First-principles data

When Sr2Cu2CoO2S2 (I4/mmm) is calculated with DFT (r2SCAN), the bulk/shear modulus ratio is 2.02, the longitudinal wave speed c_L is 5.27 km/s, the shear sound velocity is 2.88 km/s, the average speed of sound is 3.21 km/s, the Debye temperature is 382 K and the κ_ph,min is 0.98 W/(m·K).

We ran r2SCAN+rVV10 on La3AuGeSe7 (P63) and found that its bulk/shear modulus ratio is 1.94, its longitudinal wave speed c_L is 3.89 km/s, its shear sound velocity is 2.15 km/s, its average speed of sound is 2.40 km/s, its Debye temperature is 241 K and its κ_ph,min is 0.52 W/(m·K).